Calculated properties

Crystal, Space group, Functional, Result
PuCoC2, Amm2, DFT (r2SCAN), plutonium 6d occupation number per atom 2.2; occupied Pu 6d band center relative to the Fermi level -4.18 eV; plutonium 5f occupation number per atom 5.3; occupied Pu 5f band center relative to the Fermi level -1.05 eV; cobalt 3d occupation number per atom 7.7; occupied Co 3d band center relative to the Fermi level -1.96 eV
AcSb5O12, R-3m, DFT (r2SCAN), electron effective mass m_n* (density of states) 3.6 m_e; 300 K effective density of conduction-band states N_C 1.7e+20 per cm³; splitting between the lowest and second-lowest conduction bands 0.96 eV; hole effective mass 2.5 m_e; m_dh* 9.2 m_e; valence-band effective DOS at room temperature 7e+20 per cm³
Ca2CuAg, Amm2, DFT (r2SCAN), Ca 3d partial density of states at the Fermi level per eV per Ca atom 0.53; Cu 3d partial density of states at the Fermi level per eV per Cu atom 0.055; Ag 4d partial density of states at the Fermi level per eV per Ag atom 0.031
LaAuN, P4/nmm, DFT (r2SCAN), average Bader charge of La 1.82 e; average Bader charge of Au -0.26 e; average Bader charge of N -1.56 e
K4Na2BiP, P-6m2, r2SCAN+rVV10, hole effective mass m_h* in the (001) plane 1.3 m_e
La2CuRhO6, R-3, DFT (r2SCAN), modulus of elasticity in shear 60.8 GPa; elastic modulus (E) 164 GPa; Poisson's coefficient ν 0.35; mass per unit volume 7.41 g cm⁻³; modulus of hydrostatic compression 175 GPa; universal elastic anisotropy index 0.22
La2IrPdGe4, Amm2, DFT (r2SCAN), interband ε_2 at 0.5 eV 41; interband ε_2 at 0.75 eV 38; interband ε_2 at 1 eV 26; interband ε_2 at 1.25 eV 20; interband ε_2 at 1.5 eV 16; interband ε_2 at 2 eV 13
LaAu3Al2, Cmmm, DFT (r2SCAN), real relative permittivity (n² − k²) at 633 nm -1.1; imaginary part of the dielectric constant at a wavelength of 633 nm 17
C18H18Cl2O, P-1, r2SCAN+rVV10, E_above_hull 189 meV per atom; E_coh 4.86 eV atom⁻¹; mass per unit volume 1.44 g cm⁻³
NbRhSi, Pnma, DFT (r2SCAN), heat of formation -0.93 eV atom⁻¹
Ca2Ge2Si, C2/m, DFT (r2SCAN), elastic modulus c46 1.1 GPa
Y3In3HfTe8, R-3m, r2SCAN+rVV10, plasma frequency 0.63 eV; rms electron group velocity at E_F 2.98 ×10⁵ m/s; resistivity–mean free path product (ρλ) 425 ×10⁻¹⁶ Ω m²; smallest principal plasma frequency 0.60 eV; maximum plasma frequency 0.65 eV; product of bulk resistivity and mean free path (ρ_0λ) along the optimal axis 378 ×10⁻¹⁶ Ω m²
ScIn2VO6, R3, r2SCAN+U, net magnetic moment μ 0.00 Bohr magnetons per atom
Rb3YPu2Te6, C2/m, r2SCAN+rVV10 shifted to the HSE06 gap, long-wavelength refractive index 2.35; high-frequency relative permittivity 5.53; real part of the complex refractive index at 589 nm 2.57; birefringence Δn at long wavelengths 0.194; birefringence (λ = 589 nm) 0.347; threshold energy for direct absorption of 1 per micrometer 2.28 eV
Mg4InSn, P4/mmm, DFT (r2SCAN), magnitude of C_Q(In) 127 MHz; highest In NQR frequency 21.2 MHz; zz component of the Sn electric-field-gradient tensor in its principal axis system 1.17 ×10²¹ V/m²; η of the EFG at Sn 0.00
Na2VO2(PO4), P21/c, DFT (r2SCAN), elastic modulus c44 16.4 GPa; elastic modulus c55 16.9 GPa; elastic modulus c66 18.0 GPa; elastic modulus c15 -8.7 GPa; elastic modulus c25 1.3 GPa; elastic modulus c35 -1.2 GPa